crystal & symmetry & system & functional & remark & substitution energy [eV] \\
\hline
ordered CsCl₀.₇₅Br₀.₂₅ & Cmmm & iodine dopant on a chlorine site (site 2 of 2), 1 in every 12 substituted & SCAN+rVV10 & doubtful: it includes the strain energy of another functional's geometry & 0.81 \\